DFT results

compound  symmetry  system  functional  remark  surface energy σ [J/m^2]
Ti-Ni compound Ti2Ni  I4/mcm  (101)-oriented surface, t_film = 13.2 Å  HSEsol  doubtful: it includes the strain energy of another functional's geometry  2.27
Cu2CdSiSe3Te(010) surface  Cm  t_film = 12.3 Å  PET-OMat-S (machine-learned potential)  -  0.38